Computed values

Within r2SCAN+U with the gap of HSE06, with independent particles, MoV3O6 in R3 is found to have a film extinction coefficient at 193 nm of 0.69 and a 193 nm refractive index (RI) of the film of 2.24. In3La9C2 in P4/mmm was studied in r2SCAN, with independent particles, where its film extinction coefficient at 193 nm equals 1.75, its 193 nm refractive index (RI) of the film equals 0.98 and its film thickness required to reach an optical density of 3 at 193 nm equals 65 nm. PtFe7N2 in P4/mmm was studied in r2SCAN, with independent particles, where its film extinction coefficient at 193 nm equals 2.17 and its 193 nm refractive index (RI) of the film equals 1.48. Within r2SCAN, with independent particles, Ca5Ge2Bi in I4/mcm is found to have a film extinction coefficient at 193 nm of 1.65 and a 193 nm refractive index (RI) of the film of 1.08.